Computed values

Task: estimate the vdW-DF2 result for AgH4YO4 (space group P2/m).
Answer: effective mass of electrons 0.43 m_e

Q: What does DFT (PBEsol) give for MgZn2O3 (space group P3m1) (at 16 GPa)?
A: The effective mass of electrons is 0.23 m_e.

Task: estimate the rSCAN result for ordered Ga1.5Al0.5O3 (space group Cm) (applied [100]–[010] shear of +3%).
Answer: effective mass of electrons 0.28 m_e

Experiment gives unstrained SiC (zincblende, F-43m) an electron mass of 0.31 m_e.
Q: What does DFT (PBEsol) give for 3C-silicon carbide (uniaxial strain ∥ [001]: +2.4%)?
A: The effective mass of electrons is 0.29 m_e.

Task: estimate the DFT (PBE) result for NaCl-type thallium iodide.
Answer: effective mass of electrons 0.31 m_e

Task: estimate the DFT (r2SCAN) result for kyanite (Al2SiO5) (space group P-1) (+1.5% uniaxial strain along [001]).
Answer: effective mass of electrons 0.41 m_e

Task: estimate the DFT (PBEsol) result for YSc3AlInN6 (space group Pmm2) (+1.6% uniaxial strain along [100], other dimensions held).
Answer: effective mass of electrons 0.36 m_e

Experimentally, Si (phase not stated) has an electron mass of 0.19 m_e (smallest effective mass).
Task: estimate the GFN1-xTB (tight binding) result for silicon (Si) (space group C2/m) (remark: doubtful).
Answer: effective mass of electrons 0.40 m_e

Q: What does DFT (LDA) give for SnPN3 (space group Amm2)?
A: The effective mass of electrons is 0.50 m_e.

Task: estimate the DFT (PBEsol) result for ScGaIn2O6 (space group R3) (applied [11-20]–[0001] shear of +3.6%).
Answer: effective mass of electrons 0.28 m_e

Q: What does DFT (r2SCAN) give for Hf3N2O3 (space group Cmcm)?
A: The effective mass of electrons is 1.25 m_e.

Task: estimate the DFT (LDA) result for K6Si2O7 (space group P21/c) (+2.4% uniaxial strain along [010]).
Answer: effective mass of electrons 0.46 m_e

Task: estimate the DFT (r2SCAN) result for ScSbSe3 (space group R3m) (remark: doubtful).
Answer: effective mass of electrons 0.18 m_e

Q: What does DFT (r2SCAN) give for ZrSiC2 (space group P3m1) (remark: doubtful)?
A: The effective mass of electrons is 0.56 m_e.

Q: What does DFT (r2SCAN) give for M'-type lutetium tantalate?
A: The effective mass of electrons is 1.99 m_e.

Task: estimate the DFT (r2SCAN) result for zinc silicon nitride (ZnSiN2) (space group R3m).
Answer: effective mass of electrons 0.25 m_e

Task: estimate the PBE+D3 result for ordered InSe0.5S0.5 (space group P6_3mc).
Answer: effective mass of electrons 0.11 m_e

Task: estimate the DFT (r2SCAN) result for HfSnS3O (space group Cm) (uniaxial strain ∥ [010]: +3.6%).
Answer: effective mass of electrons 0.42 m_e

Task: estimate the LDA (VWN) result for ordered Al0.25Ga0.75P (space group P-43m).
Answer: effective mass of electrons 0.31 m_e

Q: What does DFT (PBE) give for YScAl2N4 (space group Pmm2)?
A: The effective mass of electrons is 0.37 m_e.

Q: What does DFT (PBEsol) give for a 2D sheet of Sb2Ge3O9 (in-plane uniaxial ε = +1.5%, ⊥ shortest lattice translation)?
A: The effective mass of electrons is 5.30 m_e.

Q: What does DFT (r2SCAN) give for GaAl2N3 (space group C222) (+1% biaxial strain in the (100) plane)?
A: The effective mass of electrons is 0.28 m_e.

Q: What does DFT (PBE) give for Na2InCrO4 (space group C2/m)?
A: The effective mass of electrons is 0.38 m_e.

Task: estimate the PBE+D3(BJ) result for LuAgNF (space group R3m).
Answer: effective mass of electrons 0.44 m_e

Q: What does PBEsol+D3(BJ) give for AlB3N4 (space group Imm2)?
A: The effective mass of electrons is 0.66 m_e.

Task: estimate the DFT (r2SCAN) result for PbMgSeTe (space group R3m) (remark: doubtful).
Answer: effective mass of electrons 0.24 m_e

Q: What does DFT (LDA) give for HfMoO5 (space group Pm) (uniaxial strain ∥ [100]: +3%) (remark: doubtful)?
A: The effective mass of electrons is 0.72 m_e.

Q: What does DFT (PBE) give for ScPO4 (space group I-4) (remark: doubtful)?
A: The effective mass of electrons is 6.09 m_e.

Q: What does SCAN give for a 2D sheet of ordered WS0.5Se1.5 (in-plane uniaxial ε = +1%, ⊥ shortest lattice translation)?
A: The effective mass of electrons is 0.29 m_e.

Q: What does DFT (PBE) give for Ga2AlP3 (space group P3m1) (applied [11-20]–[1-100] shear of +3.6%)?
A: The effective mass of electrons is 0.39 m_e.

Task: estimate the AM05 result for Pb2TiSnO6 (space group P4/mmm) (remark: doubtful).
Answer: effective mass of electrons 0.69 m_e

Q: What does GFN1-xTB (tight binding) give for ordered W0.75Mo0.25SSe (space group Pm) (uniaxial strain ∥ [010]: +0.75%) (remark: doubtful)?
A: The effective mass of electrons is 0.94 m_e.